1. a-InGaZnO4, O atom (of those within 4 Å) whose 1s level changes most at an O vacancy (charge 0): LAK ΔSCF on r²SCAN geometries (remark: not checked against measurements; a learned potential made the glass; some sites may ionize in a larger cell; some sites include a lasting rearrangement of the glass) ΔE_B(O 1s) averaged over the 6 sites with a first coordination shell of 2 In and 1 Ga, measured from the mean O value in the film without defects -0.38 eV, average O 1s chemical shift for oxygen bonded to 2 In, 1 Ga and 1 Zn (8 sites, relative to the mean oxygen binding energy in the defect-free film) 0.23 eV, ΔE_B(O 1s) averaged over the 3 sites with a first coordination shell of 2 In and 2 Zn, measured from the mean O value in the film without defects -0.58 eV, ΔE_B(O 1s) averaged over the 3 sites with a first coordination shell of 3 In and 1 Ga, measured from the mean O value in the film without defects -0.34 eV, ΔE_B(O 1s) averaged over the 4 sites with a first coordination shell of 1 In and 2 Ga, measured from the mean O value in the film without defects -0.12 eV, average O 1s chemical shift for oxygen bonded to 1 In, 1 Ga and 1 Zn (7 sites, relative to the mean oxygen binding energy in the defect-free film) -0.07 eV